Computed values

We ran r2SCAN on rhombohedral GePb6C6Sn (R3m, no. 160) and found that its energy of formation is 1.19 eV per atom. We ran r2SCAN on monoclinic Ta2Re4W (C2/m, no. 12) and found that its energy of formation is -0.14 eV per atom.